First-principles data

crystal & space group & case & theory & remark & relative formation energy of Ir (most stable site = 0) under extreme Co-rich conditions, at which a native defect forms at no energy cost [eV] & relative formation energy of Ir (most stable site = 0) under extreme Si-rich conditions, at which a native defect forms at no energy cost [eV] & relative formation energy of Ir (most stable site = 0) at chemical potentials midway between the two limits [eV] \\
\hline
CoSi & P2$_{1}$3 & Ir$_\text{Co}$ & r²SCAN & not checked against measurements & 0.00 & 0.00 & 0.00 \\
CoSi$_{2}$ & Fm-3m & Ir$_\text{i}$ & PBEsol & not checked against measurements & 0.59 & 1.44 & 1.02 \\